We ran PW91 on the (110) surface of LiBO2 (I-42d) (6.0 Å film) (remark: doubtful: it includes the strain energy of another functional's geometry) and found that its γ_surf is 0.7 J/m2.

When the (10-10) surface of hcp elemental iron (film 12.8 angstroms in thickness) is calculated with PBE (remark: doubtful), the γ_surf is 3.3 J/m2. In the lab, Fe (Im-3m) shows a mean surface energy of 1.95 J/m².

We ran PBEsol on the (10-10) surface of ZrN (P63/mmc) (11.0 Å film) and found that its γ_surf is 2.4 J/m2.

We ran PBE+D3 on the (10-11) surface of stannic selenide (No. 180) (film 10.1 angstroms in thickness) (remark: doubtful: it includes the strain energy of another functional's geometry) and found that its γ_surf is 0.0 J/m2.

We ran r²SCAN on the (001) surface of orthorhombic molybdenum monoboride (film 7.7 angstroms in thickness) (remark: doubtful: it includes the strain energy of another functional's geometry) and found that its γ_surf is 3.6 J/m2.

We ran PET-MAD-S 1.6 (machine-learned potential) on the (110) surface of zinc-blende cadmium(II) selenide (No. 216) (film 13.2 angstroms in thickness) and found that its γ_surf is 0.4 J/m2.

When the (100) surface of PbZnCu2S4 (No. 82) (film 8.3 angstroms in thickness) is calculated with PBE, the γ_surf is 0.3 J/m2.

We ran PET-OMAD-S+D3(BJ) (machine-learned potential) on the (100) surface of TiHfSr2O6 (No. 87) (film 8.4 angstroms in thickness) and found that its γ_surf is 1.6 J/m2.

We ran PET-MAD-S 1.6 (machine-learned potential) on the (10-10) surface of In2YN3 (No. 164) (film 5.9 angstroms in thickness) and found that its γ_surf is 2.5 J/m2.

We ran rVV10 on the (10-10) surface of MoTiN2 (No. 164) (film 4.9 angstroms in thickness) (remark: doubtful: it includes the strain energy of another functional's geometry) and found that its γ_surf is 2.1 J/m2.

When the (110) surface of AlGaNiRu (No. 99) (film 4.2 angstroms in thickness) is calculated with PET-OMat-S (machine-learned potential), the γ_surf is 1.7 J/m2.

When the (010) surface of Cu2NiPt (No. 8) (film 6.6 angstroms in thickness) is calculated with PET-OMat-S (machine-learned potential), the γ_surf is 1.9 J/m2.